r2SCAN+rVV10 with HSE06 band edges gives a native beryllium interstitial in Cd<sub>3</sub>BeTe<sub>4</sub> [P-43m, #215] a unpaired electrons (charge +2) of 0.00, a unpaired electrons (charge 0) of 0.00 and a unpaired electrons (charge -1) of 1. r2SCAN with HSE06 band edges predicts that P vacancy in BeSnAsP [I212121] has a unpaired electrons (charge +1) of 0.00, a unpaired electrons (charge 0) of 1 and a unpaired electrons (charge -1) of 0.00. r2SCAN with HSE06 band edges predicts that Be vacancy in Be2SeS [I-42d] (remark: further charges may be stable) has a unpaired electrons (charge -1) of 1 and a unpaired electrons (charge -2) of 0.00. r2SCAN+rVV10 with HSE06 band edges predicts that F on S's site in SiSeS [P21/c] has a unpaired electrons (charge +1) of 0.00, a unpaired electrons (charge 0) of 1 and a unpaired electrons (charge -1) of 0.00. r2SCAN with HSE06 band edges predicts that a gold-on-lithium antisite defect in LiAuF<sub>4</sub> [C2/c, #15] (remark: further charges may be stable) has a unpaired electrons (charge +2) of 2, a unpaired electrons (charge +1) of 1 and a unpaired electrons (charge 0) of 0.00. r2SCAN with HSE06 band edges gives a nitrogen-on-sulfur substitution in marrite (AgPbAsS<sub>3</sub>) (Wyck. 4e, frac. coords [0.38, 0.72, 0.64]) a unpaired electrons (charge +1) of 0.00, a unpaired electrons (charge 0) of 1 and a unpaired electrons (charge -1) of 0.00. r2SCAN+rVV10 with HSE06 band edges gives a tin-on-arsenic substitution in K<sub>2</sub>AgAs<sub>3</sub>Se<sub>6</sub> [P2<sub>1</sub>/c, #14] (Wyck. 4e, frac. coords [0.39, 0.17, 0.51]) a unpaired electrons (charge +1) of 0.00, a unpaired electrons (charge 0) of 1 and a unpaired electrons (charge -1) of 0.00. r2SCAN+rVV10 with HSE06 band edges gives a nitrogen-on-oxygen substitution in C<sub>12</sub>H<sub>6</sub>Li<sub>2</sub>O<sub>4</sub> [P2<sub>1</sub>/c, #14] (Wyck. 4e, frac. coords [0.08, 0.04, 0.69]) a unpaired electrons (charge 0) of 1 and a unpaired electrons (charge -1) of 0.00. r2SCAN with HSE06 band edges predicts that a nitrogen-on-oxygen substitution in wolframite-type MgMoO<sub>4</sub> [P2/c, #13] (at (x, y, z) = (0.24, 0.12, 0.6), Wyckoff 4g) (remark: further charges may be stable) has a unpaired electrons (charge +3) of 0.00, a unpaired electrons (charge +2) of 1 and a unpaired electrons (charge -1) of 0.00. r2SCAN with HSE06 band edges gives N vacancy in Hf3N4 [C2/m] (site 4i at 0.15 0 0.34) (remark: further charges may be stable) a unpaired electrons (charge +3) of 0.00 and a unpaired electrons (charge +2) of 1. r2SCAN with HSE06 band edges gives an arsenic-on-selenium substitution in Al<sub>2</sub>Se<sub>3</sub> [Cc, #9] (on the 4a site, fractional coordinates 0.36, 0.41, 0.12) (remark: further charges may be stable) a unpaired electrons (charge 0) of 1 and a unpaired electrons (charge -1) of 0.00. r2SCAN with HSE06 band edges gives Ga vacancy in ScGa7N8 [Cm] (site 4b at 0.34 0.25 0.17) (remark: further charges may be stable) a unpaired electrons (charge +3) of 0.00, a unpaired electrons (charge 0) of 3, a unpaired electrons (charge -1) of 2, a unpaired electrons (charge -2) of 1 and a unpaired electrons (charge -3) of 0.00. r2SCAN with HSE06 band edges predicts that a native tungsten interstitial in Sr<sub>3</sub>W<sub>2</sub>O<sub>9</sub> [C2/c, #15] (remark: further charges may be stable) has a unpaired electrons (charge +6) of 0.00, a unpaired electrons (charge +5) of 1, a unpaired electrons (charge +4) of 0.00, a unpaired electrons (charge +2) of 0.00, a unpaired electrons (charge +1) of 1 and a unpaired electrons (charge 0) of 2. r2SCAN with HSE06 band edges gives an arsenic-on-germanium substitution in GeS<sub>2</sub> [I-42d, #122] a unpaired electrons (charge +1) of 0.00, a unpaired electrons (charge 0) of 1 and a unpaired electrons (charge -1) of 0.00. r2SCAN+rVV10 with HSE06 band edges gives a cobalt-on-copper substitution in Cu<sub>3</sub>Ga<sub>3</sub>Te<sub>4</sub>Se<sub>2</sub> [C2, #5] (4c site (0.13, 0.51, 0.38)) (remark: further charges may be stable) a unpaired electrons (charge +1) of 3 and a unpaired electrons (charge 0) of 2. r2SCAN with HSE06 band edges predicts that a carbon-on-oxygen substitution in α-AgGaO<sub>2</sub> [R-3m, #166] (remark: further charges may be stable) has a unpaired electrons (charge +4) of 0.00, a unpaired electrons (charge +3) of 1, a unpaired electrons (charge +1) of 3, a unpaired electrons (charge 0) of 2 and a unpaired electrons (charge -1) of 1. r2SCAN with HSE06 band edges gives an oxygen-on-chlorine substitution in alpha-CuAlCl<sub>4</sub> a unpaired electrons (charge +1) of 0.00, a unpaired electrons (charge 0) of 1 and a unpaired electrons (charge -1) of 0.00. r2SCAN with HSE06 band edges gives Mg on W's site in Mg3WN4 [Pmn21] a unpaired electrons (charge -3) of 1 and a unpaired electrons (charge -4) of 0.00. r2SCAN with HSE06 band edges predicts that a titanium-on-lead antisite defect in PbTi<sub>3</sub>O<sub>7</sub> [P2<sub>1</sub>/m, #11] (remark: further charges may be stable) has a unpaired electrons (charge +2) of 0.00 and a unpaired electrons (charge +1) of 1. r2SCAN+rVV10 with HSE06 band edges gives Sr on Ba's site in Ba3P2Se8 [P21/c] (site 4e at 0.42 0.52 0.33) a unpaired electrons (charge +1) of 1 and a unpaired electrons (charge 0) of 0.00. r2SCAN with HSE06 band edges predicts that a fluorine-on-oxygen substitution in Ca<sub>2</sub>Pt<sub>3</sub>O<sub>8</sub> [R-3m, #166] (Wyck. 18h, x/a = 0.15, y/b = 0.85, z/c = 0.24) has a unpaired electrons (charge +1) of 0.00, a unpaired electrons (charge 0) of 1 and a unpaired electrons (charge -1) of 0.00. r2SCAN with HSE06 band edges gives a nitrogen-on-sulfur substitution in Ag<sub>2</sub>MgGeS<sub>4</sub> [I-4, #82] a unpaired electrons (charge 0) of 1 and a unpaired electrons (charge -1) of 0.00. r2SCAN with HSE06 band edges gives a sulfur vacancy defect in AgCuHgGeS<sub>4</sub> [I-4, #82] (remark: further charges may be stable) a unpaired electrons (charge 0) of 0.00 and a unpaired electrons (charge -1) of 1. r2SCAN with HSE06 band edges gives interstitial C in Al7BN8 [Cm] a unpaired electrons (charge +4) of 0.00, a unpaired electrons (charge +2) of 0.00, a unpaired electrons (charge +1) of 1, a unpaired electrons (charge 0) of 0.00, a unpaired electrons (charge -1) of 1 and a unpaired electrons (charge -2) of 0.00.